formula; theory; remark; result
crystalline Hf3AlN4/a-Al2O3 gate stack, with 7 interfacial O atoms per nm²; r2SCAN with HSE06 band edges; "a learned potential made the glass; doubtful"; Schottky barrier to the valence band 4.279 eV
crystalline MoNbN2/a-Al2O3 gate stack, with 4.5 interfacial O atoms per nm²; r2SCAN with HSE06 band edges; "a learned potential made the glass; doubtful"; Schottky barrier to the valence band 2.944 eV
Ru3Rh/a-ZrO2 gate stack; r2SCAN with HSE06 band edges; "a learned potential made the glass; doubtful"; Schottky barrier to the valence band 3.433 eV
crystalline Ta3Zr on amorphous HfSiO4 with 2 O/nm² between them; r2SCAN with HSE06 band edges; "a learned potential made the glass; doubtful"; Schottky barrier to the valence band 4.832 eV
GaN covered by a-Zr0.7Sc0.3O1.13N0.48; r2SCAN with hybrid band edges; a learned potential made the glass; VBO (GaN − Zr0.7Sc0.3O1.13N0.48) -0.176 eV
crystalline Cd3Pd/a-HfO2 gate stack; r2SCAN with HSE06 band edges; "a learned potential made the glass; doubtful"; Schottky barrier to the valence band 3.997 eV
Ga3Ti/a-Al2O3 gate stack; r2SCAN with HSE06 band edges; "a learned potential made the glass; doubtful"; Schottky barrier to the valence band 4.264 eV
largely disordered Hf3Ca/a-HfO2 gate stack, with 4.5 interfacial O atoms per nm²; r2SCAN with HSE06 band edges; "a learned potential made the glass; doubtful"; Schottky barrier to the valence band 4.575 eV
GaN covered by a-Sn0.8Dy0.2O1.9; r2SCAN with hybrid band edges; "a learned potential made the glass; 4f levels left out"; VBO (GaN − Sn0.8Dy0.2O1.9) 1.163 eV
1L-Bi2Se3 supported on RuO2 (110); r2SCAN+rVV10 with HSE06 band edges; this method failed a lab check: a barrier's change between two contacts, against spectra; Schottky barrier to the valence band 0.982 eV
4H-SiC covered by a-Y0.7Ga0.3O0.91N0.39; r2SCAN with hybrid band edges; a learned potential made the glass; VBO (4H-SiC − Y0.7Ga0.3O0.91N0.39) 0.95 eV
MoY/a-SiO2 gate stack; r2SCAN with HSE06 band edges; "a learned potential made the glass; doubtful"; Schottky barrier to the valence band 6.06 eV
crystalline AgHf/a-Al2O3 gate stack, with 2 interfacial O atoms per nm²; r2SCAN with HSE06 band edges; "a learned potential made the glass; doubtful"; Schottky barrier to the valence band 4.516 eV
AgNi/a-Al2O3 gate stack; r2SCAN with HSE06 band edges; "a learned potential made the glass; doubtful"; Schottky barrier to the valence band 4.313 eV
BeNb/a-Al2O3 gate stack; r2SCAN with HSE06 band edges; "a learned potential made the glass; doubtful"; Schottky barrier to the valence band 4.547 eV
Ir3Zn on amorphous Al2O3; r2SCAN with HSE06 band edges; "a learned potential made the glass; doubtful"; Schottky barrier to the valence band 4.041 eV